DFT results

compound  case  theory  remark  result
clean NiSi(010) surface (indexed in Pnma with b as the shortest axis)  Cl atom (bonded to Si, and to Ni of the surface; one of 2 alike) of intact adsorbed SiCl4, at a coverage of 0.89/nm²  RPBE ΔSCF on r2SCAN+rVV10 geometries  its lab check passed, but had no case like this; the thin slab distorts; the surface is metastable, as it has a lower form; at best metastable, as a reacted form is lower  Cl 2p3/2 core-level binding energy relative to E_F (calibrated against one experimental peak) 198.46 eV
amorphous Al2O3 surface at a coverage of 7.2 OH per nm²  Cl atom (bonded to Mo; accepting 2 H bonds from O; one of 4 alike) of intact adsorbed MoOCl4, at a coverage of 0.90/nm²  HSE06 ΔSCF on r2SCAN+rVV10 geometries  its lab check passed, but had no case like this; one small patch, and a learned potential made the glass; the surface is metastable, as it has a lower form; less sure, as electrons probably drifted into a level that the hole pulls down  Cl 2p3/2 XPS binding energy referred to the vacuum level of the surface before adsorption and calibrated to a single measured peak 204.26 eV
(110) surface of molybdenum with a 2×1 superstructure of oxygen in threefold hollows at half-monolayer coverage  Cl atom (in Cl3MoO; bonded to Mo, and to Mo of the surface; one of 2 alike) of reacted MoOCl4 (split into Cl3MoO (on Mo and O) and Cl (on Mo)), at a coverage of 0.89/nm²  PBEsol ΔSCF on r2SCAN+rVV10 geometries  its lab check passed, but had no case like this; other products may be lower  Cl 2p3/2 core-level binding energy relative to E_F (calibrated against one experimental peak) 198.72 eV
H/Si0.5Ge0.5(100)-(2×1) with two H per dimer, one on each atom  Cl atom (in Cl3Ge; bonded to Ge; one of 3 alike) of reacted GeCl4 (split into Cl3Ge (on Ge) and Cl (on Si)), at a coverage of 0.82/nm²  HSE06 ΔSCF on r2SCAN+rVV10 geometries  its lab check passed, but had no case like this; one random arrangement of the alloy; other products may be lower  Cl 2p3/2 XPS binding energy referred to the vacuum level of the surface before adsorption and calibrated to a single measured peak 203.61 eV
O-covered Ir(111) (0.25 ML, fcc sites, 2×2)  Cl atom (bonded to Ir of the surface) of reacted Cl2 (split into 2 × Cl (on Ir)), at a coverage of 0.98/nm²  RPBE ΔSCF on r2SCAN+rVV10 geometries  other products may be lower  Cl 2p3/2 core-level binding energy relative to E_F (calibrated against one experimental peak) 196.97 eV
bare (110) face of RuAl  Cl atom (bonded to Mo) of intact adsorbed MoOCl4, at a coverage of 1.00/nm²  PBEsol ΔSCF on r2SCAN+rVV10 geometries  its lab check passed, but had no case like this; at best metastable, as a reacted form is lower; a charge-transfer final state, so the main line may lie higher  Cl 2p3/2 core-level binding energy relative to E_F (calibrated against one experimental peak) 197.87 eV
bare Ru(0001) surface  Cl atom (bonded to 3 Ru of the surface) of reacted Si(nPr)Cl3 (split into C3H7Cl2Si (on Ru) and Cl (on Ru)), at a coverage of 0.99/nm²  RPBE ΔSCF on r2SCAN+rVV10 geometries  its lab check passed, but had no case like this; other products may be lower  Cl 2p3/2 core-level binding energy relative to E_F (calibrated against one experimental peak) 198.96 eV
clean (-111) face of ZrO2 in the monoclinic phase  Cl atom (in Cl3Si; bonded to Si) of reacted SiCl4 (split into Cl3Si (on O and Zr) and Cl (on Zr)), at a coverage of 0.75/nm²  PBEsol ΔSCF on r2SCAN+rVV10 geometries  its lab check passed, but had no case like this; other products may be lower  Cl 2p3/2 XPS binding energy referred to the vacuum level of the surface before adsorption and calibrated to a single measured peak 205.62 eV
amorphous InGaZnO4 surface at a coverage of 6.9 OH per nm²  Cl atom (in Cl4Ta; bonded to Ta, and to In of the surface) of reacted TaCl5 (split into Cl4Ta (on In and O) and Cl (on Ga)), at a coverage of 0.86/nm²  HSE06 ΔSCF on r2SCAN+rVV10 geometries  its lab check passed, but had no case like this; one small patch, and a learned potential made the glass; the surface is metastable, as it has a lower form; other products may be lower  Cl 2p3/2 XPS binding energy referred to the vacuum level of the surface before adsorption and calibrated to a single measured peak 203.46 eV
β-Si3N4(0001) surface with 6.0 NH2 and 6.0 NH groups per nm²  Cl atom (in Cl2H2HfN; bonded to Hf; accepting an H bond from N; one of 2 alike) of the adsorbed product of the step N-HfCl3* + NH3 → N-HfCl2(NH2)* + HCl (earlier: HfCl4 binds at N-H and loses Cl as HCl), at a coverage of 0.67/nm²  r2SCAN ΔSCF on r2SCAN+rVV10 geometries  its lab check passed, but had no case like this; the product may have lower forms  Cl 2p3/2 XPS binding energy referred to the vacuum level of the surface before adsorption and calibrated to a single measured peak 201.56 eV
Si(100)-2×1 surface saturated with H–Si–Si–NH2 dimers, all oriented the same way within a row  Cl atom (bonded to Zr; one of 4 alike) of intact adsorbed ZrCl4, at a coverage of 0.85/nm²  HSE06 ΔSCF on r2SCAN+rVV10 geometries  its lab check passed, but had no case like this  Cl 2p3/2 XPS binding energy referred to the vacuum level of the surface before adsorption and calibrated to a single measured peak 202.68 eV
amorphous HfO2 surface at a coverage of 6.7 OH per nm²  Cl atom (bonded to Mo) of intact adsorbed MoO2Cl2, at a coverage of 0.84/nm²  PBEsol ΔSCF on r2SCAN+rVV10 geometries  its lab check passed, but had no case like this; one small patch, and a learned potential made the glass  Cl 2p3/2 XPS binding energy referred to the vacuum level of the surface before adsorption and calibrated to a single measured peak 203.59 eV